| Compound | Symmetry | System | Functional | Result |
|---|---|---|---|---|
| (10-10) delafossite CuInO2 surface | R-3m | 4.8 Å film | GGA-PBE | avg. NN distance r_NN 1.883 Å; film thickness t from the outermost nuclear positions 4.210 Å; min. internuclear distance 1.722 Å |
| thortveitite-type Mg2As2O7 | C2/m | (110) surface, 5.1 Å film | r²SCAN | avg. NN distance r_NN 1.746 Å; film thickness t from the outermost nuclear positions 4.219 Å; min. internuclear distance 1.674 Å |
| KSbO3 | R-3 | (11-20) surface, 8.2 Å film | GGA-PBE | avg. NN distance r_NN 2.108 Å; film thickness t from the outermost nuclear positions 8.136 Å; min. internuclear distance 1.868 Å |
| (110) Ba2CaOsO6 surface | Fm-3m | 9.0 Å film | GGA-PBE | avg. NN distance r_NN 2.141 Å; film thickness t from the outermost nuclear positions 8.379 Å; min. internuclear distance 1.805 Å |
| (100) TiPd2Ag surface | Pmmn | 4.6 Å film | GGA-PBE | avg. NN distance r_NN 2.534 Å; film thickness t from the outermost nuclear positions 2.743 Å; min. internuclear distance 2.438 Å |
| (110) VGeSi surface | F222 | 4.1 Å film | GGA-PBE | avg. NN distance r_NN 2.433 Å; film thickness t from the outermost nuclear positions 2.535 Å; min. internuclear distance 2.154 Å |
| WMoN2 | Pnnm | (100) surface, 4.9 Å film | GGA-PBE | avg. NN distance r_NN 2.082 Å; film thickness t from the outermost nuclear positions 3.685 Å; min. internuclear distance 2.079 Å |
| (001) cristobalite SiO2 surface | P41212 | 7.1 Å film | r²SCAN | avg. NN distance r_NN 1.575 Å; film thickness t from the outermost nuclear positions 5.975 Å; min. internuclear distance 1.514 Å |
| (001) B1 TiC surface | - | 13.0 Å film | GGA-PBE | avg. NN distance r_NN 2.126 Å; film thickness t from the outermost nuclear positions 10.91 Å; min. internuclear distance 2.077 Å |
| (100) NiAl2 surface | C2/m | 6.3 Å film | GGA-PBEsol | avg. NN distance r_NN 2.492 Å; film thickness t from the outermost nuclear positions 4.674 Å; min. internuclear distance 2.451 Å |
| TiRuGe | - | (001) slab, about 12 Å thick (on the ordered crystal's own axes), with W for the outermost Ti | GGA-PBEsol | avg. NN distance r_NN 2.584 Å; separation of the outermost nuclei along the surface normal 9.992 Å; shortest interatomic distance between a substituted site and the remainder of the film 2.525 Å |
| AlN | - | isolated sheet | GGA-PBEsol | avg. NN distance r_NN 1.803 Å; separation of the outermost nuclei along the surface normal 0.000 Å; mean nearest-neighbour (NN) distance of aluminum for a coordination number of 3 1.803 Å |
| (010) IrPtSi2 surface | P21/m | 3.6 Å film | GGA-PBEsol | avg. NN distance r_NN 2.350 Å; film thickness t from the outermost nuclear positions 2.426 Å; min. internuclear distance 2.340 Å |
| (010) wolframite-type ScTaO4 surface | - | 17.0 Å film | r²SCAN | avg. NN distance r_NN 1.937 Å; film thickness t from the outermost nuclear positions 15.76 Å; min. internuclear distance 1.862 Å |
| NbBSi2 | R3m | (11-20) surface, 7.8 Å film | GGA-PBEsol | avg. NN distance r_NN 2.212 Å; film thickness t from the outermost nuclear positions 6.920 Å; min. internuclear distance 2.060 Å |
| (0001) NbMo2 surface | P-3m1 | 8.4 Å film | GGA-PBE | avg. NN distance r_NN 2.615 Å; film thickness t from the outermost nuclear positions 6.886 Å; min. internuclear distance 2.471 Å |
| InS | P63/mmc | isolated sheet, 2 layers | PBE+D3(BJ) | avg. NN distance r_NN 2.537 Å; separation of the outermost nuclei along the surface normal 13.30 Å; average spacing between adjacent layers 8.113 Å |
| NbN | - | (11-20) slab, about 9 Å thick, with Ta for the outermost Nb | GGA-PBE | avg. NN distance r_NN 2.155 Å; separation of the outermost nuclei along the surface normal 7.200 Å; shortest interatomic distance between a substituted site and the remainder of the film 2.051 Å |
| (010) NbTiGe2 surface | Cmmm | 4.8 Å film | GGA-PBE | avg. NN distance r_NN 2.635 Å; film thickness t from the outermost nuclear positions 2.384 Å; min. internuclear distance 2.621 Å |
| (11-20) ScAlO3 surface | R3c | 7.6 Å film | GGA-PBEsol | avg. NN distance r_NN 1.895 Å; film thickness t from the outermost nuclear positions 6.646 Å; min. internuclear distance 1.806 Å |
| ZnSiPAs | - | (11-20) slab, about 8 Å thick (on the ordered crystal's own axes), with Bi for the outermost As | GGA-PBE | avg. NN distance r_NN 2.375 Å; separation of the outermost nuclei along the surface normal 6.818 Å; shortest interatomic distance between a substituted site and the remainder of the film 2.616 Å |
| (010) ordered Sn0.5Ge0.5S surface | Cm | 7.7 Å film | DFT-LDA | avg. NN distance r_NN 2.475 Å; film thickness t from the outermost nuclear positions 6.147 Å; min. internuclear distance 2.412 Å |
| (11-20) ordered ZnSe0.5Te0.5 surface | R3m | 6.2 Å film | r²SCAN | avg. NN distance r_NN 2.455 Å; film thickness t from the outermost nuclear positions 4.695 Å; min. internuclear distance 2.380 Å |
| (100) Ga2AlP3 surface | I-4m2 | 7.7 Å film | GGA-PBEsol | avg. NN distance r_NN 2.332 Å; film thickness t from the outermost nuclear positions 6.242 Å; min. internuclear distance 2.317 Å |
| (110) Heusler ScCu2In surface | - | 4.5 Å film | GGA-PBE | avg. NN distance r_NN 2.740 Å; film thickness t from the outermost nuclear positions 2.632 Å; min. internuclear distance 2.691 Å |
| (001) MoPt surface | Pmma | 14.7 Å film | DFT-LDA | avg. NN distance r_NN 2.686 Å; film thickness t from the outermost nuclear positions 12.78 Å; min. internuclear distance 2.658 Å |
| La | - | (0001) slab, about 12 Å thick, with Sm for the outermost La | GGA-PBEsol | avg. NN distance r_NN 3.642 Å; separation of the outermost nuclei along the surface normal 8.909 Å; shortest interatomic distance between a substituted site and the remainder of the film 3.642 Å |
| W2MoSi6 | Fmmm | (010) surface, 15.7 Å film | GGA-PBE | avg. NN distance r_NN 2.578 Å; film thickness t from the outermost nuclear positions 14.26 Å; min. internuclear distance 2.527 Å |
| (010) Ni3Sn3Bi surface | Cm | 4.1 Å film | r²SCAN | avg. NN distance r_NN 2.531 Å; film thickness t from the outermost nuclear positions 3.448 Å; min. internuclear distance 2.504 Å |
| (111) CaF2-type CoSi2 surface | - | 9.2 Å film | GGA-PBEsol | avg. NN distance r_NN 2.294 Å; film thickness t from the outermost nuclear positions 7.624 Å; min. internuclear distance 2.279 Å |
| (101) L10 NiFe surface | - | 8.2 Å film | GGA-PBE | avg. NN distance r_NN 2.475 Å; film thickness t from the outermost nuclear positions 6.145 Å; min. internuclear distance 2.471 Å |
| (010) MgAgN surface | Pnma | 5.4 Å film | GGA-PBEsol | avg. NN distance r_NN 2.157 Å; film thickness t from the outermost nuclear positions 3.625 Å; min. internuclear distance 2.101 Å |